Calculated properties

Within r2SCAN, the (0 1 0) facet of M'-lutetium tantalate (No. 13) is found to have a surface energy of 0.80 J/m^2.